First-principles data

Compound, Symmetry, Case, Method, Remark, Result
Y2CoNi4Ge3, "P-4m2, No. 115", "As_Ge (5-fold site), 1 out of 9", r²SCAN, doubtful, total spin moment per cell 7.97 Bohr magnetons
rhombohedral BiAlO3, R3c, "Nb substituting for Bi, 1 in 8", TASK, -, total spin moment per cell 1.997 Bohr magnetons; largest local spin magnetic moment μ_spin 1.601 Bohr magnetons
LiBa2ReN4, "P2_1/m, No. 11", "W_Re, 25% W doping", mBJ, -, total spin moment per cell 1 Bohr magnetons; largest local spin magnetic moment μ_spin 0.512 Bohr magnetons
Sc2IrBiO8, "Cmmm, No. 65", "neutral Bi_Sc, 24-atom simulation cell", r²SCAN, "not the ground state; doubtful: the moment doesn't fit the electron count, so bands are partly filled on this k-mesh", total spin moment per cell 2.617 Bohr magnetons; largest local spin magnetic moment μ_spin 0.742 Bohr magnetons
ScGeSb3Te7, "P3m1, No. 156", "neutral Ge_Te (site 2 of 7), 36-atom simulation cell", r²SCAN, -, total spin moment per cell 0.001 Bohr magnetons; largest local spin magnetic moment μ_spin 0.000 Bohr magnetons
Li4WO5, "P-1, No. 2", "Co_Li (site 2 of 5), 1 out of 16", PBEsol, -, total spin moment per cell 2 Bohr magnetons; largest local spin magnetic moment μ_spin 2.033 Bohr magnetons
ZrSn2O6, "P-31m, No. 162", "Sc_Zr, 1 out of 6", r2SCAN+D3(BJ), -, total spin moment per cell 0.999 Bohr magnetons; largest local spin magnetic moment μ_spin 0.071 Bohr magnetons
Fe7InN2, "Fm-3m, No. 225", "P_N, 1 out of 8", HSE06, -, total spin moment per cell 76.55 Bohr magnetons; largest local spin magnetic moment μ_spin 3.289 Bohr magnetons
CaN6, "Fddd, No. 70", "Se_N (3-fold site), 2.08% Se doping", r²SCAN, -, total spin moment per cell 1 Bohr magnetons; largest local spin magnetic moment μ_spin 0.194 Bohr magnetons
FrLiPo, "P4/nmm, No. 129", "Pt_Li, 1 out of 8", SCAN+rVV10, -, total spin moment per cell 1 Bohr magnetons; largest local spin magnetic moment μ_spin 0.433 Bohr magnetons
Rb2NaScBr6, "I4/m, No. 87", "neutral H_i, 30-atom simulation cell", PBEsol, -, total spin moment per cell 1 Bohr magnetons; largest local spin magnetic moment μ_spin 0.637 Bohr magnetons
SiGe, P63mc, "Mn substituting for Si (site 1 of 3), 1 in 18", LDA, "doubtful: the moment doesn't fit the electron count, so bands are partly filled on this k-mesh", total spin moment per cell 3.438 Bohr magnetons; largest local spin magnetic moment μ_spin 3.200 Bohr magnetons
Al7P6As, Imm2, "neutral Al vacancy (site 2 of 4), 28-atom cell", PBEsol+D3(BJ), "doubtful: the moment doesn't fit the electron count, so bands are partly filled on this k-mesh", total spin moment per cell 1.15 Bohr magnetons; largest local spin magnetic moment μ_spin 0.140 Bohr magnetons
Sr2CdO3, "Immm, No. 71", "neutral Vac_Sr, 30-atom simulation cell", SOGGA, -, total spin moment per cell 2 Bohr magnetons; largest local spin magnetic moment μ_spin 0.201 Bohr magnetons
thiospinel Sc2MnS4, -, "neutral Mn_Sc, 28-atom simulation cell", r²SCAN, not the ground state, total spin moment per cell 24 Bohr magnetons; largest local spin magnetic moment μ_spin 4.367 Bohr magnetons
FeBi2, "I4/mcm, No. 140", "Cd_Bi, 1 out of 16", LDA, doubtful, total spin moment per cell 19.55 Bohr magnetons
Mg2AgAlTe4, "I-42m, No. 121", "Ti_Al, 1 out of 5", r2SCAN+rVV10, -, total spin moment per cell 1 Bohr magnetons; largest local spin magnetic moment μ_spin 0.968 Bohr magnetons
NiPtO3, R-3, "S substituting for O, 1 in 24", PBEsol, not the ground state, total spin moment per cell 15.98 Bohr magnetons; largest local spin magnetic moment μ_spin 1.482 Bohr magnetons
Zn2SiO4, "I-42d, No. 122", "In_Si, 1 out of 4", PBEsol, -, total spin moment per cell 0.999 Bohr magnetons; largest local spin magnetic moment μ_spin 0.116 Bohr magnetons
SrNi4O8, "R-3m, No. 166", "Rh_Ni (site 1 of 2), 1 out of 8", HSE06, -, total spin moment per cell 2.998 Bohr magnetons; largest local spin magnetic moment μ_spin 1.727 Bohr magnetons
KCuHfS3, Cmcm, "Nb substituting for Hf, 1 in 6", r²SCAN, -, total spin moment per cell 1 Bohr magnetons; largest local spin magnetic moment μ_spin 0.704 Bohr magnetons
orthorhombic MgSnN2, -, "vanadium incorporated on the Sn sublattice, 1 out of 8", PBEsol, -, total spin moment per cell 0.925 Bohr magnetons; largest local spin magnetic moment μ_spin 0.515 Bohr magnetons
zircon-type ZrSiO4, -, "Na_Si, 1 out of 6", PBEsol, -, total spin moment per cell 3 Bohr magnetons; largest local spin magnetic moment μ_spin 0.769 Bohr magnetons
UMnO4, "Imma, No. 74", "neutral Mn_U, 24-atom simulation cell", PBEsol, -, total spin moment per cell 21 Bohr magnetons; largest local spin magnetic moment μ_spin 3.763 Bohr magnetons